Simulation summary

Calculations on C₂₈H₁₈N₄O₂ (P1̄) with r2SCAN+rVV10 yield an effective mass of holes at an angle of 22° to [11̄1̄] of 2.8 mₑ, an effective mass of holes at an angle of 13° to [111] of 6.8 mₑ and an effective mass of holes at an angle of 9° to [011̄] of 34 mₑ. Calculations on Al₂Ni₂Si (P3̄m1) with r²SCAN yield a mean atoms-in-molecules (AIM) basin volume for Ni of 18.6 Å^3, a mean atoms-in-molecules (AIM) basin volume for Al of 6.6 Å^3 and a mean atoms-in-molecules (AIM) basin volume for Si of 14.2 Å^3.